Computed values

According to r2SCAN+rVV10, cubic perovskite SrFeO3 (Pm-3m) has an electronic density of states near the Fermi level (within about 0.2 eV) of 0.170 states/eV per atom, a spin polarization P close to the Fermi level of 10.94 % and a largest single-site spin moment (m_max) of 3.335 μ_B. Experimentally, it has an ordered moment of 2.7 μB (cubic perovskite, for Fe, 77 K, stoichiometric, helical order).
According to WC, Ca2Zn2SiGa (P-6m2) has an electronic density of states near the Fermi level (within about 0.2 eV) of 0.442 states/eV per atom.
At the r2SCAN level, Ta3W2Ru (P4/mmm) shows an electronic density of states near the Fermi level (within about 0.2 eV) of 0.484 states/eV per atom.
At the WC level, MoGe2C3 (P3m1) (lattice parameters set to MoSi2C3 values) shows an electronic density of states near the Fermi level (within about 0.2 eV) of 0.189 states/eV per atom.